cadmium metagermanate ilmenite by r2SCAN (remark: without LO-TO splitting) => highest phonon wavenumber at q = 0 (without LO–TO splitting) 704 cm^-1